We ran HSE06 (partly with r²SCAN force constants) + T-matrix and Boltzmann transport on substitutional erbium on the silicon site in beta-silicon nitride (charge -1, no free-carrier scattering, 1e20 defects/cm³) (remark: the same calculation in r2SCAN missed its lab check on dopants that give free carriers; the defect's scattering is probably a little low; this method makes the pure crystal's conductivity far too high) and found that its lattice thermal conductivity at 300 K (perpendicular to c) is 38.3 W/(m K) and its lattice thermal conductivity at 300 K (along c) is 71.5 W/(m K).
We ran PBEsol (partly with r²SCAN force constants) + Boltzmann transport (3- and 4-phonon and isotope scattering) on cubic boron phosphide (remark: only informally compared with measurements) and found that its lattice thermal conductivity at 300 K (free paths limited by boundaries to 20 nm) is 33.4 W/(m K), its lattice thermal conductivity at 300 K (free paths limited by boundaries to 100 nm) is 104 W/(m K) and its lattice thermal conductivity at 300 K (free paths limited by boundaries to 1000 nm) is 280 W/(m K).
When P on Ge's site in rutile GeO2 in P42/mnm (charge +1, no free-carrier scattering, 1e20 defects/cm³, averaged over directions) is calculated with HSE06 (partly with r²SCAN force constants) + T-matrix and Boltzmann transport (remark: the same calculation in r2SCAN missed its lab check on dopants that give free carriers), the lattice thermal conductivity at 300 K (with only the defect's mass change) is 49.7 W/(m K).
When substitutional carbon on the aluminum site in zinc-blende aluminum antimonide (charge +1, no free-carrier scattering) is calculated with HSE06 (partly with r²SCAN force constants) + T-matrix and Boltzmann transport (remark: the same calculation in r2SCAN missed its lab check on dopants that give free carriers; the defect's scattering is probably a little low), the lattice thermal conductivity at 300 K (1e17 defects/cm³) is 68.4 W/(m K), the lattice thermal conductivity at 300 K (1e18 defects/cm³) is 66.9 W/(m K), the lattice thermal conductivity at 300 K (1e19 defects/cm³) is 56.5 W/(m K), the lattice thermal conductivity at 300 K (1e20 defects/cm³) is 32.5 W/(m K) and the lattice thermal conductivity at 300 K (1e21 defects/cm³) is 14.5 W/(m K).